Calculated properties

Formula	Space group	Theory	Result
HfTiZnAl	P4mm	DFT-r2SCAN	average Bader charge of Hf 0.75 e; average Bader charge of Ti 0.94 e; average Bader charge of Zn -0.96 e; average Bader charge of Al -0.73 e
TlAsF4	C2	DFT-r2SCAN	computed minimum vertical band gap in the presence of SOC 4.79 eV
FeCsPO4	P2_1	r²SCAN+U	atomic volume 16.8 Å3/atom
VAlMg2O6	R3	DFT-r2SCAN	atomic volume 9.5 Å3/atom
Nb2Ga3Ge	C2/m	DFT-r2SCAN	real dielectric function ε1(633 nm) 6.9; imaginary part of the dielectric function at 633 nm 25
LaNaSeS	R3m	r²SCAN+rVV10	average Bader volume of Na 9.8 Å³; average Bader volume of La 21.5 Å³; average Bader volume of Se 39.3 Å³; average Bader volume of S 35.6 Å³
Ga4Rh2Ca3	C2/m	DFT-r2SCAN	average Bader charge of Ca 1.37 e; average Bader charge of Rh -1.13 e; average Bader charge of Ga -0.47 e
TiCs2Br2F4	I4/mmm	r²SCAN+rVV10	atomic volume 24.1 Å3/atom
BiLa5	Cmmm	DFT-r2SCAN	atomic volume 34.7 Å3/atom
Sc2MgSe3	Immm	DFT-r2SCAN	bare conduction-electron plasma energy Ep 3.88 eV; lowest of the three principal unscreened plasma energies 2.32 eV; lowest plasmon frequency 2.09 eV; transparency window width above the plasmon energy 1.00 eV; LSPR quality factor −ε′/ε″ (λ = 633 nm) 0.55; αs (opaque sample) 55 %
Ga4PdRh2Sr	R-3m	DFT-r2SCAN	reflectance at 450 nm 44 %; reflectance at 550 nm 53 %; reflectance at 633 nm 60 %; reflectance at 650 nm 59 %
Pd7ZnSb2Te2	I4/mmm	DFT-r2SCAN	unsigned quadrupole coupling constant (QCC) of Sb 253 MHz; highest-frequency Sb NQR line 75.8 MHz; electric field gradient (EFG) Vzz at tellurium nuclei -14.6 ×10²¹ V/m²; electric field gradient asymmetry η at the tellurium nucleus 0.00
RhMgSrBa	R3m	r²SCAN+rVV10	CIE L* 75; colour parameter a* 0.00; CIELAB b* -3; C* 3
C13H9NO2	P2_1	r²SCAN+rVV10	distance to the convex hull 192 meV/atom; cohesive energy 5.42 eV/atom; mass density 1.50 g/cc
VEuNaO4	Cmcm	DFT-r2SCAN	Eu 5d PDOS at EF (states/eV/Eu atom) 0.003; Eu 4f PDOS at EF (states/eV/Eu atom) 0.70; V 3d PDOS at EF (states/eV/V atom) 0.021; O 2p PDOS at EF (states/eV/O atom) 0.005
Sr3Pd2Ag9	Immm	DFT-r2SCAN	reflectance at 450 nm 48 %; reflectance at 550 nm 52 %; reflectance at 633 nm 63 %; reflectance at 650 nm 66 %
V5MoSi2	P-4m2	DFT-r2SCAN	d(log moment)/d(log volume) -0.83; bulk modulus under hydrostatic loading 216 GPa
IrPuMg2O8	Cmmm	DFT-r2SCAN	formation enthalpy -2.11 eV/atom
Li8Fe4O11	P1	r²SCAN+U	maximum sphere-projected spin moment 3.93 Bohr magnetons
ZrCaO3	R-3	DFT-r2SCAN	E(VB) − E(VB−1) 0.00 eV
AmCrSrRaO6	C2/c	r²SCAN+U	minimum Cr–O interatomic distance 2.00 angstrom; minimum Am–O interatomic distance 2.11 angstrom; minimum Sr–O interatomic distance 2.78 angstrom; minimum Ra–O interatomic distance 2.87 angstrom
Cu2Ba2F7	P-1	r²SCAN+U	unsigned quadrupole coupling constant (QCC) of Cu 13.2 MHz; highest-frequency Cu NQR line 6.87 MHz
Rb2Li2CaBr6	C2/m	r²SCAN+rVV10	atomic volume 33.3 Å3/atom
MgPd7Sb2As2	I4/mmm	DFT-r2SCAN	Pd 4d PDOS at EF (states/eV/Pd atom) 0.23; Sb 5s PDOS at EF (states/eV/Sb atom) 0.064; Sb 5p PDOS at EF (states/eV/Sb atom) 0.51; As 4s PDOS at EF (states/eV/As atom) 0.030; As 4p PDOS at EF (states/eV/As atom) 0.60